First-principles data

Compound	Space group	System	Functional	Remark	Result
L12 LaSn$_3$	Pm$\bar{3}$m, No. 221	r2SCAN structure	DFT (PBEsol)	-	mean Fermi velocity v$_F$ 9.25 ×10⁵ m/s
interstitial oxygen in amorphous indium gallium zinc oxide (In:Ga:Zn = 2:1:1)	-	at a site where it rests at charge 0 as a peroxide ion, with O bonded to In at 2.25 Å, In at 2.34 Å, and O bonded to In at 2.23 Å, In at 2.29 Å, In at 2.30 Å, Fermi level at the conduction band minimum, against ½O2	DD-PBE0	a learned potential made the glass; not checked against measurements, and a related check on crystals missed; a single hole may be bound too weakly; one site in one model; a lower form of another sort isn't counted	defect formation energy, q = -1 0.13 eV